DFT results

At the r2SCAN+rVV10 level, calcium- and niobium-codoped wurtzite GaN, with 8.33% and 4.17% of cation sites occupied, respectively (stress-free, one quasi-random Ga42Ca4Nb2N48 cell, uniform polarization reversal through the layered hexagonal structure) (remark: not checked against measurements) shows a switching barrier of 373.0 meV per formula unit, an energy of the reversed state relative to the start, with the dopants left in place of 4.6 meV per formula unit and a spontaneous polarization (half the charge switched along c) of 126.6 μC/cm².
According to r2SCAN+rVV10, vacancy-compensated Ca-doped Pca2₁ Hf0.5Zr0.5O2, Ca on 6.25% of cation sites and vacancies on 3.12% of O sites ((111) film at 0% biaxial strain, one quasi-random Hf15Zr15Ca2O62 cell, uniform polarization reversal with the polar and spacer layers swapping roles) (remark: not checked against measurements) has a switching barrier of 55.8 meV per formula unit, an energy of the reversed state relative to the start, with the dopants left in place of 44.3 meV per formula unit, a spontaneous polarization (half the charge switched along c) of 45.0 μC/cm² and a spontaneous polarization (normal to the film) of 26.1 μC/cm².
According to r2SCAN, wurtzite AlN with Zn on 8.33% of the cation sites and Hf on 8.33% of the cation sites ((0001) film at +3% biaxial strain, one quasi-random Al40Zn4Hf4N48 cell, uniform polarization reversal through the layered hexagonal structure) (remark: not checked against measurements) has a switching barrier of 178.1 meV per formula unit, an energy of the reversed state relative to the start, with the dopants left in place of -1.1 meV per formula unit and a spontaneous polarization (half the charge switched along c) of 110.3 μC/cm².
At the LDA level, HfO2 (polar orthorhombic, Pca2_1) with Sr on 3.12% of cation sites and O-site vacancies of which 1.56% of O sites are compensating and 1.56% uncompensated (stress-free, one quasi-random Hf31SrO62 cell, lowest unconstrained path found for polarization reversal in 32 formula units) (remark: not checked against measurements; may be too high; a path that begins at a vacancy wasn't tried) shows a switching barrier of 53.1 meV per formula unit.